DFT results

Q: What does PBEsol ΔSCF on r2SCAN+rVV10 geometries give for a surface Rh atom (bonded to 9 Rh, and to Cl and Si of the adsorbate; 0.1 Å above the adsorbate-free surface's top heavy atom) beside intact adsorbed SiCl2 on clean Rh(111) (coverage = 1.01/nm2) (remark: its lab check passed, but had no case like this; at best metastable, as a reacted form is lower)?
A: The Rh 3d5/2 core-level binding energy relative to E_F (calibrated against one experimental peak) is 306.93 eV and the Rh 3d5/2 chemical shift referenced to the substrate's own Rh 3d5/2 line is -0.29 eV.